When Na3AuS2 in R-3c is calculated with DFT-PBE, the crystal density is 3.80 g/cm³, the energy above the convex hull of competing phases is -29 meV per atom and the cohesive energy E_c is 2.99 eV per atom.